CH2NH adsorbed on Si-terminated CoSi2(111)
functional: rev-vdW-DF2
smallest bond length between C of the adsorbate and Si of the surface: 1.98 Å
smallest bond length between N of the adsorbate and Si of the surface: 1.83 Å
smallest bond length between N of the adsorbate and Co of the surface: 2.02 Å
C–H bond distance in the adsorbate: 1.10 Å
C–N bond distance in the adsorbate: 1.49 Å
N–H bond distance in the adsorbate: 1.03 Å